Simulation summary

| compound | theory | remark | result | experimental value |
|---|---|---|---|---|
| Pt on Ge(111) | r²SCAN with HSE06 band edges | - | E_c − E_F at the interface 0.660 eV; E_F − E_v at the interface -0.00735 eV | Pt on Ge: Schottky barrier for electrons 0.58 eV (n-type, I-V) |
| amorphous SiO2/HfO2 stack with an oxide layer whose cations are 75% dysprosium and 25% bismuth | r2SCAN meta-GGA | a learned potential made the glass | threshold voltage shift ΔV_th -0.392 V; thickness added by the inserted layer 2.65 angstrom; ΔE per cation vs. crystalline oxide -0.156 eV | - |